| Formula | Space group | Case | Functional | Result |
|---|---|---|---|---|
| Zn<sub>4</sub>ClO<sub>25</sub>N<sub>7</sub> | P3 | - | r²SCAN+rVV10 | bulk modulus K 16 GPa |
| rhombohedral lanthanum orthochromite | - | - | r²SCAN+U | maximum altermagnetic spin splitting 0.14 eV |
| Mn<sub>2</sub>CrSr<sub>2</sub>As<sub>2</sub>O<sub>2</sub> | I4/mmm | double counting: following, kelvin: 600 | PBEsol+DMFT at 600 K, paramagnetic | paramagnetic DFT+DMFT gap 0.4 eV; largest long-lived local moment of the paramagnet along a single axis from dynamical mean-field theory 4.5 μB; max. local √⟨m_z²⟩ (DMFT) 4.59 μB |
| CuFe3O6 | Cm | - | r²SCAN | magnetic moment 0.3 Bohr magnetons per atom |